Calculated properties

r2SCAN on r2SCAN+rVV10 geometries predicts that a free-standing (110) slab of polar orthorhombic (Pca21) HfO2 with 8 cation layers (polar axis along c, 4 H2O adsorbed on each surface per 36 Å² cell) (remark: not checked against measurements) has a formation energy relative to monoclinic P21/c bulk and gas-phase H2O at 0 K of -130.2 meV per cation and a parent-crystal ΔE vs. bulk monoclinic (P21/c) of 61.7 meV per cation. r2SCAN on r2SCAN+rVV10 geometries gives a slab model of the monoclinic Hf0.5Zr0.5O2 (100) surface (P21/c, free-standing, 6 cation layers) (interleaved Hf and Zr planes, top and bottom surfaces each with 3 H2O adsorbed per 27 Å² cell) (remark: not checked against measurements) a formation energy relative to monoclinic P21/c bulk and gas-phase H2O at 0 K of -124.7 meV per cation. HSE06 on r2SCAN+rVV10 geometries predicts that an unsupported (100) nanosheet comprising 6 cationic layers of antipolar Pbca-ZrO2 (top and bottom surfaces each with 2 H2O added per 27 Å², Miller indices of the 10.1 × 5.3 × 5.1 Å cell) (remark: not checked against measurements) has a formation energy relative to monoclinic P21/c bulk and gas-phase H2O at 0 K of 44.4 meV per cation and a parent-crystal ΔE vs. bulk monoclinic (P21/c) of 55.1 meV per cation.